## the gas-phase dissociative electron attachment e⁻ + GeCl3(NiPr2) → GeCl2(NiPr2)⁻ + Cl
r2SCAN-D4//ωB97X-D3(BJ) results
remark: not checked against measurements
0 K thermochemical limit for the reaction: 0.77 eV